DFT results

HSE06 predicts that tetragonal Hf2VMoGa2 in #115 has an average DOS within approximately ±0.4 eV of the Fermi level of 0.532 states/eV per atom and a ΔE_mix vs. P4/nmm HfVGa and P4/nmm HfMoGa of -27.43 meV atom⁻¹.
PBEsol predicts that cubic Ti3As4 in #220 has an average DOS within approximately ±0.4 eV of the Fermi level of 0.486 states/eV per atom.
r2SCAN gives AlAu in P-3m1 (4 + 4 superlattice) (remark: doubtful) an average DOS within approximately ±0.4 eV of the Fermi level of 0.301 states/eV per atom.
r²SCAN+SOC predicts that tetragonal Li2HfZn2In in #139 has an average DOS within approximately ±0.4 eV of the Fermi level of 0.396 states/eV per atom.
HSE12 gives CaZn2Al2 in Fmmm an average DOS within approximately ±0.4 eV of the Fermi level of 0.292 states/eV per atom.
r2SCAN gives orthorhombic LaNiO3 in #74 an average DOS within approximately ±0.4 eV of the Fermi level of 0.269 states/eV per atom.
HSE06 predicts that W5MoN6 in P-62m has an average DOS within approximately ±0.4 eV of the Fermi level of 0.379 states/eV per atom.
PBEsol gives monoclinic Ga3Te2 in #12 an average DOS within approximately ±0.4 eV of the Fermi level of 0.319 states/eV per atom and a highest zone-center phonon frequency of the computed cell of 143.9 cm^-1.
mTASK predicts that NbSn3S7Se in P3m1 has an average DOS within approximately ±0.4 eV of the Fermi level of 0.174 states/eV per atom.
LDA gives MgMnPt2 in Pmmm (+2.25% uniaxial strain along [110]) an average DOS within approximately ±0.4 eV of the Fermi level of 0.407 states/eV per atom and a maximum local spin moment of 3.768 Bohr magnetons.
r²SCAN+rVV10 gives orthorhombic ZrTiNbPd in #35 an average DOS within approximately ±0.4 eV of the Fermi level of 0.903 states/eV per atom.
SOGGA gives monoclinic ZnWSe4 in #15 an average DOS within approximately ±0.4 eV of the Fermi level of 0.296 states/eV per atom.
revTPSS predicts that NaTiFeBiO6 in R3 has an average DOS within approximately ±0.4 eV of the Fermi level of 0.241 states/eV per atom, a spin polarisation in the vicinity of the Fermi level of -87.85 % and a maximum local spin moment of 1.677 Bohr magnetons.
optB88-vdW gives tetragonal Ti6Zn2AlIn3 in #107 an average DOS within approximately ±0.4 eV of the Fermi level of 0.940 states/eV per atom.
PBEsol predicts that monoclinic Nb4Ta3TiSi4 in #12 has an average DOS within approximately ±0.4 eV of the Fermi level of 0.588 states/eV per atom, a shear modulus (VRH average) of 70.36 GPa, a Hill-averaged Young's modulus of 188.0 GPa, a highest zone-center phonon frequency of the computed cell of 402.1 cm^-1, a polycrystalline Poisson's ratio ν (Hill average) of 0.336 and a polycrystalline longitudinal sound velocity of 5.562 km s⁻¹.
BEEF-vdW predicts that orthorhombic Ba4Pt4ZnCd3 in #44 has an average DOS within approximately ±0.4 eV of the Fermi level of 0.443 states/eV per atom and a ΔE_mix vs. P63/mmc BaPtZn and P63/mmc BaPtCd of 3.842 meV atom⁻¹.
r2SCAN predicts that CoRuPd4Al6 in I4/mmm has an average DOS within approximately ±0.4 eV of the Fermi level of 0.301 states/eV per atom and a highest zone-center phonon frequency of the computed cell of 373.7 cm^-1.
PBEsol gives orthorhombic CaLaAlSi in #38 an average DOS within approximately ±0.4 eV of the Fermi level of 0.619 states/eV per atom and a highest zone-center phonon frequency of the computed cell of 338.2 cm^-1.
PBEsol predicts that monoclinic NiW3B4 in #8 has an average DOS within approximately ±0.4 eV of the Fermi level of 0.383 states/eV per atom, a shear modulus (VRH average) of 130.8 GPa, a Hill-averaged Young's modulus of 343.7 GPa, a highest zone-center phonon frequency of the computed cell of 761.8 cm^-1, a polycrystalline Poisson's ratio ν (Hill average) of 0.314 and a polycrystalline longitudinal sound velocity of 5.931 km s⁻¹.
r2SCAN predicts that orthorhombic La2PtSi2Ge in #25 has an average DOS within approximately ±0.4 eV of the Fermi level of 0.458 states/eV per atom, a highest zone-center phonon frequency of the computed cell of 378.4 cm^-1 and a ΔE_mix vs. Pmm2 La2PtGe3 and Pmm2 La2PtSi3 of -10.76 meV atom⁻¹.
HSE03+SOC predicts that tetragonal TiZr5N6 in #123 has an average DOS within approximately ±0.4 eV of the Fermi level of 0.312 states/eV per atom.
r²SCAN+rVV10+SOC gives Ga6N2P3As in P3m1 (+1% biaxial strain in the (0001) plane) an average DOS within approximately ±0.4 eV of the Fermi level of 0.047 states/eV per atom, an E_strain of 2.348 meV atom⁻¹ and an average in-plane stress (tensile positive) of 2.113 GPa.
SCAN+rVV10 predicts that rhombohedral Mg2ScWO6 in #146 has an average DOS within approximately ±0.4 eV of the Fermi level of 0.548 states/eV per atom.
PBEsol gives monoclinic Ca4IrRh3Ag2 in #8 an average DOS within approximately ±0.4 eV of the Fermi level of 0.680 states/eV per atom, a shear modulus (VRH average) of 31.99 GPa, a Hill-averaged Young's modulus of 85.49 GPa, a highest zone-center phonon frequency of the computed cell of 236.4 cm^-1, a ΔE_mix vs. Immm Ca2Rh2Ag and Immm Ca2Ir2Ag of 7.260 meV atom⁻¹ and a polycrystalline Poisson's ratio ν (Hill average) of 0.336.
PBEsol predicts that hexagonal V3SnC2 in #194 (in the V3AlC2 lattice) has an average DOS within approximately ±0.4 eV of the Fermi level of 0.705 states/eV per atom.
r2SCAN predicts that trigonal SrRh2Sb2 in #154 has an average DOS within approximately ±0.4 eV of the Fermi level of 0.335 states/eV per atom.
vdW-DF2 gives Sr3Fe2PbO9 in P-3m1 an average DOS within approximately ±0.4 eV of the Fermi level of 0.275 states/eV per atom, a spin polarisation in the vicinity of the Fermi level of -30.81 % and a maximum local spin moment of 2.985 Bohr magnetons.
r2SCAN gives trigonal TiMoGeC3 in #156 (under biaxial strain of +1.6% in the (0001) plane) an average DOS within approximately ±0.4 eV of the Fermi level of 0.182 states/eV per atom, an E_strain of 7.485 meV atom⁻¹ and an average in-plane stress (tensile positive) of 5.668 GPa.
r2SCAN predicts that tetragonal LaC in #139 has an average DOS within approximately ±0.4 eV of the Fermi level of 0.509 states/eV per atom.
LDA gives monoclinic ZrTaV10 in #12 an average DOS within approximately ±0.4 eV of the Fermi level of 1.631 states/eV per atom.
r2SCAN predicts that trigonal WZr3Se4Te4 in #156 (in the WMo3Se4Te4 lattice) has an average DOS within approximately ±0.4 eV of the Fermi level of 0.621 states/eV per atom.
rSCAN gives cubic NiAu3In8 in #221 an average DOS within approximately ±0.4 eV of the Fermi level of 0.351 states/eV per atom.